First-principles data

Crystal; Symmetry; Method; Result
Sr3Au2Mg2P4; P-3m1; PET-OMAD-S (machine-learned potential); lowest optical phonon at the zone centre (negative if imaginary) 46.25 cm⁻¹
AgAu2In; P4/mmm; r2SCAN; bulk modulus 113 GPa